Computed values

| Compound | Space group | Case | Functional | Remark | Result |
|---|---|---|---|---|---|
| Nb2V3Fe | R-3m | +0.8% biaxial strain in the (0001) plane | GGA-PBEsol | - | average DOS within approximately ±0.2 eV of the Fermi level 0.932 states/eV per atom; E(ε) − E(0) 1.382 meV atom⁻¹; mean in-plane normal stress in the tension-positive convention 2.090 GPa |
| monoclinic C18H12N2Se2 | C2 | - | HSE06+D3(BJ) | doubtful: it includes the strain energy of another functional's geometry | ΔHf 0.1 eV per atom |
| trigonal LaMnSbO6 | P312 | at 3 GPa | PBEsol+U | - | maximum atom-resolved spin moment 2.870 μ_B |
| ZnGa2S4 | P-3m1 | at 4 GPa | DFT-LDA | - | calculated minimum direct band gap 0.927 eV |